DFT results

LAK ΔSCF on r2SCAN geometries gives an In atom (with a share of the trapped electrons; neighbours O at 2.13, 2.20, 2.23, 2.35 and 2.46 Å; nearest metal Ga at 2.72 Å; 3.21 Å from the defect) at interstitial H (charge -1; as a hydroxyl; nearest metals Ga at 2.6 Å, Ga at 2.6 Å, Zn at 3.1 Å, Zn at 3.1 Å and Zn at 3.2 Å) in melt-quenched amorphous InGaZnO4 (quench rate 3 K/ps) (remark: not checked against measurements; a learned potential made the glass; metals trap two of the electrons, and in HSE06 such forms are almost never as stable as charge +1; includes a lasting rearrangement of the glass; without the cell's charged background, about 0.2 eV higher per unit of positive charge) an indium 3d core-level binding energy minus its mean value in the film without defects of -0.26 eV.